Calculated properties

formula; method; minimum distance across the interface d_min [angstrom]; dipole-induced potential shift at the interface [eV]
orthorhombic CoB(001) deposited on hexagonal CdS(101̄0); r2SCAN+rVV10; 1.92; 0.217